First-principles data

gaseous Ga2(C2H7N2)2(Me)4 in the saturated vapor over solid Ga2(C2H7N2)2(Me)4 (C2H7N2 has SMILES CN(C)[NH-]), molecular crystal, space group P-1, 1 formula unit per primitive cell | r²SCAN+rVV10//rev-vdW-DF2 (remark: the same calculation in rev-vdW-DF2 missed its lab check on differences between like compounds; melting and decomposition are ignored) | mole fraction in the saturated vapor at a total pressure of 1 Torr: 1
gaseous Hf2(C6H18N4Si)2(NMe2)4 in the saturated vapor over solid Hf2(C6H18N4Si)2(NMe2)4 (C6H18N4Si has SMILES CN(C)[Si]([N-2])(N(C)C)N(C)C), molecular crystal, space group P21/c, Z = 2 in the primitive cell | rev-vdW-DF2 (remark: this method missed its lab check on differences between like compounds; melting and decomposition are ignored; this method overstates metal-organics' vapor pressures, on average over tenfold; this functional's sublimation energies depend on the pseudopotentials) | mole fraction in the saturated vapor at a total pressure of 1 Torr: 1
gaseous Ga2(OSiMe3)2Cl4 in the saturated vapor over solid Ga2(OSiMe3)2Cl4, molecular crystal, P21/c symmetry, primitive-cell Z = 2, hypothetical structure with the Al analogue as template | PBE0-D4//rev-vdW-DF2 (remark: the same calculation in rev-vdW-DF2 missed its lab check on differences between like compounds; melting and decomposition are ignored; this method overstates metal-organics' vapor pressures, on average over tenfold) | mole fraction in the saturated vapor at a total pressure of 1 Torr: 1
gaseous LiC4H9O in the saturated vapor over solid Li8(OtBu)8, I-4 molecular crystal with 1 formula unit in the primitive unit cell | r²SCAN-D4//rev-vdW-DF2 (remark: the same calculation in rev-vdW-DF2 missed its lab check on differences between like compounds; melting and decomposition are ignored; this method overstates metal-organics' vapor pressures, on average over tenfold; the crystal's structure is less sure, from a coarse mesh) | mole fraction in the saturated vapor at a total pressure of 1 Torr: 5.4e-13
gaseous Ga2(NiPr2)2H4 in the saturated vapor over solid Ga2(NiPr2)2H4, molecular crystal, C2/c symmetry, primitive-cell Z = 2, hypothetical structure with the Al analogue as template | r²SCAN+rVV10//rev-vdW-DF2 (remark: the same calculation in rev-vdW-DF2 missed its lab check on differences between like compounds; melting and decomposition are ignored; a very soft mode may overstate the entropy and pressure) | mole fraction in the saturated vapor at a total pressure of 1 Torr: 0.97
gaseous Mo2(O2CCF3)4 in the saturated vapor over solid Mo2(O2CCF3)4, molecular crystal, space group P-1, 1 formula unit per primitive cell | r²SCAN+rVV10//rev-vdW-DF2 (remark: the same calculation in rev-vdW-DF2 missed its lab check on differences between like compounds; melting and decomposition are ignored; a very soft mode may overstate the entropy and pressure) | mole fraction in the saturated vapor at a total pressure of 1 Torr: 1
gaseous Al2C12H38N4 in the saturated vapor over solid Al(tmeda)H3, chain structure, P21/c, Z = 4 (primitive cell) | r²SCAN-D4//rev-vdW-DF2 (remark: the same calculation in rev-vdW-DF2 missed its lab check on differences between like compounds; melting and decomposition are ignored; this method overstates metal-organics' vapor pressures, on average over tenfold) | mole fraction in the saturated vapor at a total pressure of 1 Torr: 4.5e-05
gaseous NbCl4F in the saturated vapor over solid Nb4Cl16F4, P-1 molecular crystal with 1 formula unit in the primitive unit cell | rev-vdW-DF2 (remark: this method missed its lab check on differences between like compounds; melting and decomposition are ignored; this functional's sublimation energies depend on the pseudopotentials) | mole fraction in the saturated vapor at a total pressure of 1 Torr: 1
gaseous NbI5 in the saturated vapor over solid Nb2I10, P-1 molecular crystal with 1 formula unit in the primitive unit cell | rev-vdW-DF2 (remark: this method missed its lab check on differences between like compounds; melting and decomposition are ignored; the crystal's vibrations may need more k-points; this functional's sublimation energies depend on the pseudopotentials) | mole fraction in the saturated vapor at a total pressure of 1 Torr: 1
gaseous Cu4(C3F5O2)4 in the saturated vapor over solid Cu4(C3F5O2)4 (C3F5O2 has SMILES O=C([O-])C(F)(F)C(F)(F)F), molecular crystal, space group P-1, 2 formula units per primitive cell, an ordered model of a disordered crystal | r²SCAN+rVV10//rev-vdW-DF2 (remark: the same calculation in rev-vdW-DF2 missed its lab check on differences between like compounds; melting and decomposition are ignored; the crystal's bond lengths may be wrong, to judge by measurements; a very soft mode may overstate the entropy and pressure) | mole fraction in the saturated vapor at a total pressure of 1 Torr: 1
gaseous Ga2(C2H7N2)2H4 in the saturated vapor over solid Ga2(C2H7N2)2H4 (C2H7N2 has SMILES CN(C)[NH-]), molecular crystal, space group Cc, 2 formula units per primitive cell | r²SCAN+rVV10//rev-vdW-DF2 (remark: the same calculation in rev-vdW-DF2 missed its lab check on differences between like compounds; melting and decomposition are ignored) | mole fraction in the saturated vapor at a total pressure of 1 Torr: 1
gaseous Zr2Cl8 in the saturated vapor over solid ZrCl4, chain structure, P2/c, Z = 2 (primitive cell) | r²SCAN-D4//rev-vdW-DF2 (remark: the same calculation in rev-vdW-DF2 missed its lab check on differences between like compounds; melting and decomposition are ignored) | mole fraction in the saturated vapor at a total pressure of 1 Torr: 8.1e-05
gaseous Ga2(C2H4S2)2(Me)2 in the saturated vapor over solid Ga2(C2H4S2)2(Me)2 (C2H4S2 has SMILES [S-]CC[S-]), P-1 molecular crystal with 1 formula unit in the primitive unit cell | r²SCAN+rVV10//rev-vdW-DF2 (remark: the same calculation in rev-vdW-DF2 missed its lab check on differences between like compounds; melting and decomposition are ignored; a free molecule has an imaginary mode) | mole fraction in the saturated vapor at a total pressure of 1 Torr: 0.90
gaseous NbBr5 in the saturated vapor over solid Nb2Br10, P-1 molecular crystal with 1 formula unit in the primitive unit cell | r²SCAN-D4//rev-vdW-DF2 (remark: the same calculation in rev-vdW-DF2 missed its lab check on differences between like compounds; melting and decomposition are ignored) | mole fraction in the saturated vapor at a total pressure of 1 Torr: 1
gaseous Re2(CO)10 in the saturated vapor over solid Re2(CO)10, molecular crystal, space group C2/c, 2 formula units per primitive cell | r²SCAN-D4//rev-vdW-DF2 (remark: the same calculation in rev-vdW-DF2 missed its lab check on differences between like compounds; melting and decomposition are ignored; this method overstates metal-organics' vapor pressures, on average over tenfold) | mole fraction in the saturated vapor at a total pressure of 1 Torr: 1
gaseous Al2(NiPr2)2H4 in the saturated vapor over solid Al2(NiPr2)2H4, molecular crystal, space group C2/c, 2 formula units per primitive cell | r²SCAN-D4//rev-vdW-DF2 (remark: the same calculation in rev-vdW-DF2 missed its lab check on differences between like compounds; melting and decomposition are ignored; this method overstates metal-organics' vapor pressures, on average over tenfold; a very soft mode may overstate the entropy and pressure) | mole fraction in the saturated vapor at a total pressure of 1 Torr: 1
gaseous ZnC11H27N3O in the saturated vapor over solid Zn2(C10H24N3O)2(Me)2 (C10H24N3O has SMILES CN(C)CC([O-])(CN(C)C)CN(C)C), molecular crystal, space group P21/c, Z = 2 in the primitive cell | PBE0-D4//rev-vdW-DF2 (remark: the same calculation in rev-vdW-DF2 missed its lab check on differences between like compounds; melting and decomposition are ignored; this method overstates metal-organics' vapor pressures, on average over tenfold) | mole fraction in the saturated vapor at a total pressure of 1 Torr: 0.0058
gaseous AlC3Cl2H9OSi in the saturated vapor over solid Al2(OSiMe3)2Cl4, molecular crystal, space group P21/c, Z = 2 in the primitive cell | r²SCAN+rVV10//rev-vdW-DF2 (remark: the same calculation in rev-vdW-DF2 missed its lab check on differences between like compounds; melting and decomposition are ignored) | mole fraction in the saturated vapor at a total pressure of 1 Torr: 6.6e-15
gaseous Ga2(OtBu)6 in the saturated vapor over solid Ga2(OtBu)6, molecular crystal, space group P-1, 1 formula unit per primitive cell, hypothetical packing copied from the In analogue, an ordered model of a disordered crystal | r²SCAN-D4//rev-vdW-DF2 (remark: the same calculation in rev-vdW-DF2 missed its lab check on differences between like compounds; melting and decomposition are ignored; this method overstates metal-organics' vapor pressures, on average over tenfold) | mole fraction in the saturated vapor at a total pressure of 1 Torr: 1
gaseous Ga2(C2H6NO)2(Me)4 in the saturated vapor over solid Ga2(C2H6NO)2(Me)4 (C2H6NO has SMILES CN(C)[O-]), molecular crystal, space group P21/c, Z = 2 in the primitive cell | PBE0-D4//rev-vdW-DF2 (remark: the same calculation in rev-vdW-DF2 missed its lab check on differences between like compounds; melting and decomposition are ignored; this method overstates metal-organics' vapor pressures, on average over tenfold) | mole fraction in the saturated vapor at a total pressure of 1 Torr: 1
gaseous Cd2(S2CNEt2)4 in the saturated vapor over solid Cd2(S2CNEt2)4, molecular crystal, space group P21/c, Z = 2 in the primitive cell | r²SCAN+rVV10//rev-vdW-DF2 (remark: the same calculation in rev-vdW-DF2 missed its lab check on differences between like compounds; melting and decomposition are ignored) | mole fraction in the saturated vapor at a total pressure of 1 Torr: 0.00014
gaseous Zn2(C6H12NS2)4 in the saturated vapor over solid Zn2(C6H12NS2)4 (C6H12NS2 has SMILES CCN(C(=S)[S-])C(C)C), molecular crystal, space group P21/c, Z = 2 in the primitive cell | PBE0-D4//rev-vdW-DF2 (remark: the same calculation in rev-vdW-DF2 missed its lab check on differences between like compounds; melting and decomposition are ignored; this method overstates metal-organics' vapor pressures, on average over tenfold) | mole fraction in the saturated vapor at a total pressure of 1 Torr: 2.5e-06
gaseous OsC4O4 in the saturated vapor over solid Os3(CO)12, molecular crystal, space group P21/c, Z = 4 in the primitive cell | r²SCAN+rVV10//rev-vdW-DF2 (remark: the same calculation in rev-vdW-DF2 missed its lab check on differences between like compounds; melting and decomposition are ignored) | mole fraction in the saturated vapor at a total pressure of 1 Torr: 3e-11
gaseous Al2(C6H12NO)2(Me)4 in the saturated vapor over solid Al2(C6H12NO)2(Me)4 (C6H12NO has SMILES CC([O-])=NC(C)(C)C), molecular crystal, space group C2 | r²SCAN+rVV10//rev-vdW-DF2 (remark: the same calculation in rev-vdW-DF2 missed its lab check on differences between like compounds; melting and decomposition are ignored) | mole fraction in the saturated vapor at a total pressure of 1 Torr: 0.0091